First-principles data

KScSe2 (R-3m) | PBEsol | lowest optical phonon at the zone centre (negative if imaginary): 107.1 cm⁻¹ | mean lattice thermal conductivity at 300 K: 4.919 W/(m K) | lattice thermal conductivity across the c axis at 300 K: 5.661 W/(m K) | lattice thermal conductivity along the c axis at 300 K: 3.433 W/(m K) | mean lattice thermal conductivity at 300 K with a single isotope of each element: 5.047 W/(m K)
ZrSn2S5Se (P3m1), +1.6% biaxial strain in the (0001) plane, other dimensions held | rVV10 | lowest optical phonon at the zone centre (negative if imaginary): 20.05 cm⁻¹
Ge1 Mo1 Si1 (P3$_2$12), under an applied pressure of 9 GPa | LDA | lowest optical phonon at the zone centre (negative if imaginary): 159.5 cm⁻¹
MgCdPd3Si (R3m), +1.6% uniaxial strain along [1-100], other dimensions held | PBEsol | lowest optical phonon at the zone centre (negative if imaginary): -41.96 cm⁻¹
ordered Hg$_{0.2}$Zn$_{0.8}$S$_{0.8}$Te$_{0.2}$ (R3m) | PBEsol | lowest optical phonon at the zone centre (negative if imaginary): 26.65 cm⁻¹
Cl4 Cu2 Zn1 (I$\bar{4}$2m) | MACE-MPA-0+D3(BJ) (machine-learned potential) | lowest optical phonon at the zone centre (negative if imaginary): 57.82 cm⁻¹
Be3Cd2Zn2Se7 (R3m) | PET-OMAD-S (machine-learned potential) | lowest optical phonon at the zone centre (negative if imaginary): 26.41 cm⁻¹ | mean lattice thermal conductivity at 300 K: 7.304 W/(m K) | lattice thermal conductivity across the c axis at 300 K: 8.467 W/(m K) | lattice thermal conductivity along the c axis at 300 K: 4.978 W/(m K) | mean lattice thermal conductivity at 300 K with a single isotope of each element: 7.717 W/(m K)
Sc3Pt2Sn3 (P-62m) | PBEsol | lowest optical phonon at the zone centre (negative if imaginary): 79.51 cm⁻¹
α′-Ag$_3$In (Pm$\bar{3}$m) | PET-OMAD-S (machine-learned potential) | lowest optical phonon at the zone centre (negative if imaginary): 89.87 cm⁻¹
Cr1 Ir1 Se1 (Cmcm), cell parameters taken from CrIrTe | r²SCAN+D3(BJ) | lowest optical phonon at the zone centre (negative if imaginary): 84.31 cm⁻¹
ordered LiBaP$_{0.5}$As$_{0.5}$ (P$\bar{6}$m2) | LDA | lowest optical phonon at the zone centre (negative if imaginary): 63.85 cm⁻¹
ordered PbSe$_{0.2}$Te$_{0.8}$ (R$\bar{3}$m) | SevenNet-0 (machine-learned potential) | lowest optical phonon at the zone centre (negative if imaginary): 28.03 cm⁻¹
C3 Ta4 Zr2 (P31m) | HSE06 | lowest optical phonon at the zone centre (negative if imaginary): 116.2 cm⁻¹
Rh2In2Sn (P-3m1) | SevenNet-l3i5 (machine-learned potential) | lowest optical phonon at the zone centre (negative if imaginary): 84.62 cm⁻¹
PbHgSe2 (R3m) | rVV10 | lowest optical phonon at the zone centre (negative if imaginary): 12.71 cm⁻¹
Ta4NiCo (I422), +1.5% uniaxial strain along [001] | EAM (force field) | lowest optical phonon at the zone centre (negative if imaginary): 68.96 cm⁻¹
ScLa2Y (I-4m2) | PBEsol | lowest optical phonon at the zone centre (negative if imaginary): 53.82 cm⁻¹
Ca2CN2BrI (Cm) | PET-MAD-S 1.6 (machine-learned potential) | lowest optical phonon at the zone centre (negative if imaginary): 63.69 cm⁻¹
RuNiPt2 (Fm-3m) | PBEsol | lowest optical phonon at the zone centre (negative if imaginary): 106.9 cm⁻¹
ordered SnS$_{0.6}$Se$_{0.4}$ (R$\bar{3}$m), cell parameters taken from Pb$_5$S$_3$Se$_2$ | PET-MAD-S 1.6 (machine-learned potential) | lowest optical phonon at the zone centre (negative if imaginary): -95.95 cm⁻¹
ordered NbAs$_{0.5}$P$_{0.5}$ (Pc), +3.6% [100]/[010] shear strain | PET-OMat-S+D3(BJ) (machine-learned potential) | lowest optical phonon at the zone centre (negative if imaginary): 134.4 cm⁻¹
Ba2 O6 Ru1 Sc1 (Fm$\bar{3}$m) | r2SCAN (remark: not the ground state) | lowest optical phonon at the zone centre (negative if imaginary): 121.2 cm⁻¹
O6 Pb1 Ru1 Te1 (P312), under an applied pressure of 2.5 GPa | vdW-DF2 | lowest optical phonon at the zone centre (negative if imaginary): 86.81 cm⁻¹
Ag1 O2 Sb1 (C2/c) | r2SCAN | lowest optical phonon at the zone centre (negative if imaginary): 43.37 cm⁻¹ | mean electronic relative permittivity: 5.416 | long-wavelength refractive index (mean over directions): 2.327
ordered Ba$_{0.5}$Sr$_{0.5}$F$_2$ (P4/mmm) | PBEsol | lowest optical phonon at the zone centre (negative if imaginary): 106.7 cm⁻¹ | mean electronic relative permittivity: 2.357 | long-wavelength refractive index (mean over directions): 1.535 | birefringence (extraordinary less ordinary index): 0.002
ordered ZnS$_{0.5}$Se$_{0.5}$ (Pmn2$_1$) | PBEsol | lowest optical phonon at the zone centre (negative if imaginary): 62.97 cm⁻¹ | mean lattice thermal conductivity at 300 K: 16.79 W/(m K) | mean lattice thermal conductivity at 300 K with a single isotope of each element: 17.58 W/(m K)
Au1 In1 O2 (R$\bar{3}$m) | r2SCAN | lowest optical phonon at the zone centre (negative if imaginary): 96.66 cm⁻¹
As1 In4 N2 P1 (Pmm2) | r2SCAN | lowest optical phonon at the zone centre (negative if imaginary): 61.76 cm⁻¹
L10 ZnPt | LDA | lowest optical phonon at the zone centre (negative if imaginary): 172.8 cm⁻¹
Lu3 Zr1 (Pm$\bar{3}$m), cell parameters taken from Sc$_3$Zr | PBEsol | lowest optical phonon at the zone centre (negative if imaginary): 114.3 cm⁻¹ | electron-phonon coupling constant λ: 0.584 | electrons' mean free path at 300 K: 3.483 nm
Mg2 Nb2 O7 (C2/m) | PBEsol | lowest optical phonon at the zone centre (negative if imaginary): 35.45 cm⁻¹ | mean electronic relative permittivity: 3.766 | long-wavelength refractive index (mean over directions): 1.941
Ni1 Si1 Sr1 (P4/nmm), under biaxial strain of +0.5% in the (001) plane | PBEsol | lowest optical phonon at the zone centre (negative if imaginary): 84.76 cm⁻¹